Computed values

vdW-DF2 predicts that CH₃ adsorbed on the clean Rh(111) surface (1.01 intact molecules per nm²) has a shortest C-Rh bond length between adsorbate and surface of 2.13 angstrom.